DFT results

compound & case & functional & remark & result \\
\hline
an extra O atom in amorphous Ru50Ti50 & in one cell, at the highest saddle of the easiest endless path, with nearby atoms Ti 2.01, Ti 2.05, Ru 2.08, Ti 2.13, Ru 2.31 Å away & r²SCAN & a learned potential made the glass; no mode is imaginary here, as the unstable one also moves the host & ω$_{min}$ of the three O vibrational modes in the frozen-host approximation 60 cm⁻¹; frozen-host O vibrational frequency ν$_{2}$ (second of three in ascending order) 394 cm⁻¹; vibrational frequency ν$_{max}$ of O (highest of 3 modes, fixed host) 434 cm⁻¹ \\
the transition state for diffusion of O into the stepped Rh(211) surface & the most weakly bound atom of an adsorbed layer of 5.6 O atoms/nm² (4 per cell), with the others left on the surface, between its most stable site on the surface and that up to 2.15 Å deep & rev-vdW-DF2 & - & frozen-host vibration frequency of the oxygen atom for the softer of its two modes transverse to the path 438 cm⁻¹; ν$_{⊥}$(O) (higher of two modes perpendicular to the path, fixed host) 597 cm⁻¹ \\
TS geometry for migration of atomic oxygen into Ir(111) & 15.5×10¹⁴ O atoms/cm² adlayer (9 per cell), weakest-bound atom, others on the surface, between most stable sites at ≤ 2.15 Å and 2.15–4.3 Å depth & rev-vdW-DF2 & the saddle leads to a state with a displaced host atom & frozen-host vibration frequency of the oxygen atom for the softer of its two modes transverse to the path 655 cm⁻¹; ν$_{⊥}$(O) (higher of two modes perpendicular to the path, fixed host) 833 cm⁻¹ \\
O absorbed interstitially just beneath the NiSi(010) surface with Ni/Si termination & b < a < c setting, O coverage 1.7 nm⁻², lowest-energy site ≤ 2.15 Å deep & rev-vdW-DF2 & - & O vib. freq. (fixed host, min. of 3 modes) 368 cm⁻¹; wavenumber ν̃ of the second highest of three localised oxygen vibrations in a static lattice 405 cm⁻¹; vibrational wavenumber of O in the frozen host (highest of its three modes) 514 cm⁻¹ \\